First-principles data

With r2SCAN+rVV10, we obtain for RuTcCl6 [P-31m] a mass per unit volume of 3.69 g/cc and a cohesive energy of the solid of 3.58 eV per atom.
Calculations on rhombohedral AlCrO3 (aluminum chromium oxide) [R-3] with r2SCAN+rVV10 yield a formation enthalpy of -2.91 eV per atom.
With r2SCAN+rVV10, we obtain for tetragonal YBiO2I2 [P4mm] a mass per unit volume of 6.69 g/cc, a formation energy ΔEcp relative to the most competing phases of 24 meV/atom and a cohesive energy of the solid of 4.62 eV per atom.
Calculations on CsTl3F4 [R3m] with an optimally tuned hybrid (PBE-based, with a spin-orbit correction) yield a min. direct gap minus Eg (optimally tuned hybrid DFT) of 0.00 eV.